Calculated properties

When the reaction O-H* + Hf(MeCp)2Me(OMe) → O-Hf(MeCp)2(OMe)* + CH4 (Hf(MeCp)2Me(OMe) = methoxo(methyl)bis(methylcyclopentadienyl)hafnium) at a full inhibitor layer of trimethoxy(propyl)silane (bound by Si(nPr)(OMe)3 + H* → SiC5H13O2* + CH4O; 2.8 per nm²), less one molecule per cell, on amorphous SiO2 with 4.1 OH per nm² (1.45 nm² cell, gas at 10 Pa) is calculated with transition-state theory on r2SCAN+rVV10 (remark: not checked against measurements; a spectator ligand has slipped on or left its metal; an unconfirmed saddle; one patch of a glass that a learned potential made; the separated products may be too high; the slab has a lower form; with estimated vibrations), the base-10 logarithm of the per-site net rate in s⁻¹ at 150 °C, assuming no competing reactions is -5.7, the base-10 logarithm of the per-site net rate in s⁻¹ at 250 °C, assuming no competing reactions is -5.2 and the base-10 logarithm of the per-site net rate in s⁻¹ at 350 °C, assuming no competing reactions is -4.8.